WS2 with 10^20.7 niobium dopant atoms per cubic centimetre, synthesized at 400 °C with the anion share set to 0 / r2SCAN (remark: an upper limit) / log10 of the compensating charge density in cm⁻³: 12